Computed values

D0c Pt$_{3}$Al, point defect $\mathrm{W_{Pt}}$ (site 1 of 2), dopant: W, 16.7%
functional: MS1
electronic density of states near the Fermi level (within about 0.4 eV): 0.820 states/eV per atom

TaRu$_{5}$Al$_{4}$ [No. 2], point defect $\mathrm{Al_{Ru}}^{0}$ (next to 6 Al, 6 Ru and 2 Ta), 30-site supercell
functional: r²SCAN+SOC
electronic density of states near the Fermi level (within about 0.4 eV): 0.387 states/eV per atom

ZrSnS2Te2 [C2/m]
functional: BEEF-vdW
electronic density of states near the Fermi level (within about 0.4 eV): 0.272 states/eV per atom

CaPt$_{2}$GeSi [No. 129], point defect $\mathrm{Pt_{i}}^{0}$, 30-site supercell
functional: r²SCAN+SOC
electronic density of states near the Fermi level (within about 0.4 eV): 0.375 states/eV per atom

Ge$_{8}$Si$_{5}$C$_{3}$ [No. 8], point defect $\mathrm{v_{C}}^{0}$ (site 1 of 3), 48-site supercell
functional: r²SCAN+rVV10
electronic density of states near the Fermi level (within about 0.4 eV): 0.158 states/eV per atom

Mg$_{2}$YCu$_{2}$Ge$_{2}$ [No. 166], point defect $\mathrm{As_{Ge}}$, 1-in-14 replacement
functional: HISS
electronic density of states near the Fermi level (within about 0.4 eV): 0.167 states/eV per atom

Fe$_{4}$CoNi$_{11}$ [No. 123], point defect $\mathrm{Cu_{Fe}}$ (site 3 of 3), dopant: Cu, 12.5%
functional: SOGGA
electronic density of states near the Fermi level (within about 0.4 eV): 0.863 states/eV per atom
spin polarization near the Fermi level: -57.41 %
net spin magnetisation per cell: 36.95 Bohr magnetons
largest local magnetic moment (spin contribution): 2.843 Bohr magnetons

Fe9Pt2Ni [P4/mmm], neutral Fe vacancy (site 1 of 4), 48-atom cell
functional: GGA-PBEsol
electronic density of states near the Fermi level (within about 0.4 eV): 1.167 states/eV per atom
spin polarization near the Fermi level: -30.56 %
net spin magnetisation per cell: 96.76 Bohr magnetons
largest local magnetic moment (spin contribution): 2.740 Bohr magnetons

ScAl$_{5}$As$_{5}$Se [No. 1]
functional: HISS
electronic density of states near the Fermi level (within about 0.4 eV): 0.122 states/eV per atom
ΔE$_{mix}$ vs. C2/m Sc$_{6}$As$_{5}$Se and C2/m Al$_{6}$As$_{5}$Se: 38.68 meV/atom

Ra$_{2}$LuMoO$_{6}$ [No. 139]
functional: MS2
electronic density of states near the Fermi level (within about 0.4 eV): 0.408 states/eV per atom

CeNiSi$_{4}$ [No. 63]
functional: LDA
remark: doubtful: the average over energy may be far from the value at the Fermi level itself, and can even change the other way
electronic density of states near the Fermi level (within about 0.4 eV): 0.780 states/eV per atom

LaIrPtGa$_{2}$ [No. 67]
functional: HSE
electronic density of states near the Fermi level (within about 0.4 eV): 0.398 states/eV per atom

RhCo$_{3}$Al$_{4}$ [No. 123], point defect $\mathrm{Ni_{Rh}}$, 1-in-4 replacement
functional: BEEF-vdW
electronic density of states near the Fermi level (within about 0.4 eV): 0.467 states/eV per atom
spin polarization near the Fermi level: 14.59 %
net spin magnetisation per cell: 1.955 Bohr magnetons
largest local magnetic moment (spin contribution): 0.392 Bohr magnetons

V$_{9}$Mo [No. 12]
functional: HSE
electronic density of states near the Fermi level (within about 0.4 eV): 1.064 states/eV per atom

HfGe [No. 225]
functional: r²SCAN
electronic density of states near the Fermi level (within about 0.4 eV): 0.220 states/eV per atom

Ta2Mo2S3Se5 [P3m1], neutral Ta vacancy (next to 3 S and 3 Se), 36-atom cell
functional: optB88-vdW
electronic density of states near the Fermi level (within about 0.4 eV): 0.299 states/eV per atom